Compound	System	Theory	Remark	Isotropic ¹¹B hyperfine coupling constant [MHz]	Axial part b of the boron-11 hyperfine tensor (where A∥ = a + 2b) [MHz]
hexagonal boron nitride	(N_B + B_N) complex, at the measured lattice, charge +1, spin 1/2, about Cs symmetry, nucleus: B with 2 N at 1.38 to 1.41 Å and 1 B at 1.69 Å, 2.41 Å from the atom with the most spin	r2SCAN on HSE06 geometries	in a test radical the isotropic part was over 25% off the all-electron value	-8.63	-1.59